{"formula": "a-InGaZnO4", "case": "Zn atom (bonded to 4 O; 3.84 Å from the defect) at interstitial H (charge +1; as a hydroxyl; nearest metals Zn at 2.4 Å, Zn at 2.5 Å, Zn at 2.6 Å, In at 2.7 Å and Zn at 2.9 Å)", "xc": "LAK on r2SCAN geometries", "remark": "such values missed their lab check; a learned potential made the glass; includes a lasting rearrangement of the glass", "C_Q (e²qQ/h) of ⁶⁷Zn [MHz]": -27.0}